DFT results

We ran hybrid DFT (HSE06) on a defect pair of substitutional carbon on the aluminum site and substitutional zirconium on the aluminum site in sapphire (aluminum(III) oxide) (charge -1, spin 1/2, about C1 symmetry, nucleus: O with 1 C at 1.28 Å and 3 Al at 1.90 to 2.23 Å, 1.28 Å from the atom with the most spin) (remark: this charge is never the stable one; the sign means little, as η is near 1) and found that its nuclear quadrupole coupling constant of ¹⁷O is -4.16 MHz and its quadrupolar asymmetry parameter ηQ is 0.92.
We ran r²SCAN on HSE06 geometries on a defect pair of substitutional indium on the hafnium site and substitutional niobium on the hafnium site in baddeleyite-type hafnium(IV) oxide (charge +1, spin 1/2, about C1 symmetry, nucleus: O with 3 Hf at 2.04 to 2.19 Å, 2.71 Å from the atom with the most spin) (remark: the sign means little, as η is near 1) and found that its nuclear quadrupole coupling constant of ¹⁷O is -1.68 MHz.